Computed values

- MgOHI [Pnma, No. 62]: r²SCAN+rVV10 enthalpy of formation -1.65 eV per atom
- PON [I212121]: PBEsol calculated Eg 5.09 eV
- PtBa [P6₃/mmc, No. 194]: PBE net spin moment 0.00 μ_B/atom
- SnSr₃S [R3̄c, No. 167]: r2SCAN net spin moment 0.00 μ_B/atom
- RuLaP(001) surface [P4/nmm, No. 129]: r²SCAN+rVV10 surface energy γ 0.51 J m⁻²
- 2H-GaAgO₂: r²SCAN+rVV10 net spin moment 0.00 μ_B/atom
- RhFeYSi₂(112) surface [I4̄m2, No. 119], ISPIN = 1: r²SCAN+rVV10 workfunction 4.47 eV
- Ag₃Al₃P₄O₁₆ [P1̄, No. 2]: r2SCAN density 4.43 g/cm3, E_compound − E_competing phases 76 meV atom⁻¹, cohesive energy 5.30 eV per atom
- KBCl₄ [I4̄2m, No. 121]: r²SCAN+rVV10 cell volume per atom 26.1 Å3/atom
- Ru₂B₃ [P6₃/mmc, No. 194]: r2SCAN net spin moment 0.00 μ_B/atom
- Zn₂CuCa₂P₃ [P6₃/mmc, No. 194]: HSE06 calculated Eg^dir 1.30 eV
- PdO₂ [P3̄m1, No. 164]: HSE06 calculated Eg^dir 2.83 eV